Computed values

Crystal	Symmetry	System	Functional	Remark	Result
tetragonal ordered Ga₀.₂Al₀.₈N	I-4	(100) surface plane, 3.5 Å thick layer	rev-vdW-DF2	-	EA 5.12 eV
monoclinic MgO₄W	-	P dopant on an O site (next to 1 W), 1-in-16 replacement	PBEsol+SOC	-	total magnetic moment per cell 0.983 Bohr magnetons; maximum site-projected spin moment 0.549 Bohr magnetons; highest atom-resolved orbital moment mL in absolute value 0.072 Bohr magnetons
tetragonal Al₃Ni₄Zn	P4/mmm	-	r2SCAN	-	density of electronic states g(E) within roughly 0.2 eV on either side of the Fermi level 0.432 states/eV per atom
trigonal Hf₂S₄Se₂Ta	P-3m1	Te dopant on a S site (site 1 of 2), doped with 25% tellurium	HSE12s	-	density of electronic states g(E) within roughly 0.4 eV on either side of the Fermi level 0.287 states/eV per atom
Al2PAs	R-3m	Sb substituting for As, 25% Sb	r2SCAN	-	density of electronic states g(E) within roughly 0.4 eV on either side of the Fermi level 0.247 states/eV per atom
V4CrMn3	P4/mmm	W substituting for Cr, 1 in 4	r2SCAN	doubtful: the average over energy may be far from the value at the Fermi level itself, and can even change the other way	density of electronic states g(E) within roughly 0.4 eV on either side of the Fermi level 0.519 states/eV per atom
tetragonal MgRh₂Ta	I4/mmm	(100) surface plane, 4.2 Å thick layer	PBEsol	-	work function φ 4.32 eV
monoclinic CaGa₄O₇	C2/c	In dopant on a Ga site (site 2 of 2), 1-in-8 replacement	SOGGA11	doubtful: it includes the strain energy of another functional's geometry	substitution energy 1.33 eV
B-O₅Ta₂	C2/c	(001) surface plane, 10.7 Å thick layer	SG4	-	ionization energy 7.73 eV
hexagonal Bi₃Ga₃Sc₁₀	P-62m	neutral Bi interstitial, 32-atom cell, chemical potentials of the pure elements	PBEsol	-	ΔEf -0.51 eV
monoclinic Ag₄Bi₃Ca₄Sb	Pm	-	PBEsol0	-	mixing energy relative to CaAgSb and CaAgBi in the Pnma structure 0.676 meV per atom
rhombohedral Co₄CrFe₃Mn₃Si₅	R3m	-	MACE-MPA-0 (machine-learned potential)	-	single-crystal elastic constant C44 88.55 GPa; frequency of the highest optical mode at Γ in the computed cell 353.1 cm^-1; mixing energy relative to Mn₃Cr₅Fe₃Si₅ and Mn₃Fe₃Co₅Si₅ in the R3m structure 2.592 meV per atom; ν_VRH 0.265; polycrystalline longitudinal sound velocity 6.732 km/s; transverse acoustic velocity vT in polycrystalline form 3.808 km/s